- Li4F3 (P4/mmm): r²SCAN G 30 GPa, Young's modulus 69 GPa
- rhombohedral Hf4C3 (R-3m): GGA-PBEsol G 105 GPa, Young's modulus 265 GPa
- orthorhombic Bi2SeS2 (Pnma): r²SCAN+rVV10 G 12 GPa, Young's modulus 33 GPa
- Cr2UO6 (P-31m): r²SCAN+U G 88 GPa, Young's modulus 234 GPa
- monoclinic manganese(III) arsenate (P21/c): r²SCAN+U G 46 GPa, Young's modulus 114 GPa
- orthorhombic sodium tetrachloroindate (Pbcn): r²SCAN+rVV10 G 10 GPa, Young's modulus 27 GPa
- TlSnTe2 (P-3m1): r²SCAN+rVV10 G 15 GPa, Young's modulus 40 GPa
- monoclinic TiSi29N40 (Pm): r²SCAN G 124 GPa, Young's modulus 320 GPa
- triclinic zinc pyrovanadate (P-1): r²SCAN G 37 GPa, Young's modulus 99 GPa
- tetragonal Ga2RhHf (I4mm): r²SCAN G 68 GPa, Young's modulus 178 GPa
- hexagonal OsNiNb (P63/mmc): r²SCAN G 126 GPa, Young's modulus 329 GPa
- cubic perovskite SrFeO3 (Pm-3m): r²SCAN G 105 GPa, Young's modulus 257 GPa
- Fe2Co3Ge (P-3m1): r²SCAN G 108 GPa, Young's modulus 274 GPa
- La12HfNi23Rh36 (P-6m2): r²SCAN G 70 GPa, Young's modulus 186 GPa
- ScMn6GaSn5 (P-6m2): r²SCAN G 52 GPa, Young's modulus 125 GPa
- monoclinic FeSb2Se4 (C2/m): r²SCAN+rVV10 G 11 GPa, Young's modulus 30 GPa
- orthorhombic Sc3SiS2 (Cmcm): r²SCAN G 62 GPa, Young's modulus 156 GPa
- monoclinic AlAuTeS (Cc): r²SCAN+rVV10 G 16 GPa, Young's modulus 41 GPa
- Ni7Pt (Fm-3m): r²SCAN G 98 GPa, Young's modulus 255 GPa
- trigonal La2PbBr2 (P-3m1): r²SCAN+rVV10 G 14 GPa, Young's modulus 36 GPa
- rhombohedral BiHoTe3 (R3m): r²SCAN+rVV10 G 20 GPa, Young's modulus 49 GPa
- orthorhombic MoWTa (Fmm2): r²SCAN+rVV10 G 109 GPa, Young's modulus 288 GPa
- rock-salt lanthanum monosulfide (Fm-3m): r²SCAN G 42 GPa, Young's modulus 107 GPa
- monoclinic Ti4ZrN6 (C2/m): r²SCAN G 160 GPa, Young's modulus 392 GPa
- trigonal Au2Pt (P-3m1): r²SCAN+rVV10 G 41 GPa, Young's modulus 115 GPa
- LiHf4N5 (I4/m): r²SCAN G 178 GPa, Young's modulus 430 GPa
- triclinic Mn16BiSi15O48 (P1): r²SCAN+U G 45 GPa, Young's modulus 116 GPa
- ZnCoB4C16N16 (P-3m1): r²SCAN+rVV10 G 8 GPa, Young's modulus 23 GPa
- orthorhombic AlZnAsSe (Pmn21): r²SCAN+rVV10 G 37 GPa, Young's modulus 94 GPa
- hexagonal Al3InTe4 (P63mc): r²SCAN+rVV10 G 15 GPa, Young's modulus 38 GPa
- monoclinic Rh7Zr3Si4 (C2/m): r²SCAN G 93 GPa, Young's modulus 244 GPa
- orthorhombic GaV5C2 (Immm): r²SCAN G 114 GPa, Young's modulus 294 GPa